First-principles data

With HSE06, we obtain for trigonal ZnMn3SeTe3 (P3m1) (constrained to the Cd3ZnSeTe3 lattice) a magnetic moment of 1.88 μB per atom.

With HSE06+D3(BJ), we obtain for monoclinic MnAt2 (C2/m) a magnetic moment of 0.00 μB per atom.

With LDA (VWN), we obtain for CsCl-type plutonium telluride a magnetic moment of 2.92 μB per atom.

Calculations on rhombohedral PdCo4 (R-3m) with PBEsol yield a magnetic moment of 1.41 μB per atom.

Calculations on hexagonal AlCo6Rh (P-6m2) with HSE06 yield a magnetic moment of 1.50 μB per atom.

With HSE06+D3, we obtain for triclinic C12H12Br2Cl2CuN2 (P-1) (biaxially strained by +1.5% in the (001) plane) a magnetic moment of 0.03 μB per atom.

Calculations on UCoAl4 (P-62m) (+3% uniaxial strain along [0001]) with LDA yield a magnetic moment of 0.23 μB per atom.

With HSE06, we obtain for tetragonal MnMgSi (P4/nmm) a magnetic moment of 1.36 μB per atom.

With PBEsol, we obtain for tetragonal AlPtFe2C (P4/mmm) a magnetic moment of 0.54 μB per atom.

With WC, we obtain for tetragonal MnHgSeTe (P-4m2) (remark: not the ground state) a magnetic moment of 1.24 μB per atom.

With rSCAN, we obtain for CoAg (R-3m) (spins ferromagnetic) a magnetic moment of 0.92 μB per atom.

Calculations on CoPt7 (Fm-3m) (-2% biaxial strain in the (001) plane) with r2SCAN (remark: doubtful) yield a magnetic moment of 0.54 μB per atom.

Calculations on tetragonal Fe2Sr3O4Cl2 (I4/mmm) with r2SCAN yield a magnetic moment of 0.69 μB per atom.

With PBEsol, we obtain for TaRhCoPt (Pmmm) (+1% uniaxial strain along [001], other dimensions held) a magnetic moment of 0.18 μB per atom.

With GAM, we obtain for MnRhNi6 (Fmmm) a magnetic moment of 1.08 μB per atom.

Calculations on hexagonal Ni5Ir (P-62m) (P = 16 GPa) with v2-sregTM yield a magnetic moment of 0.65 μB per atom.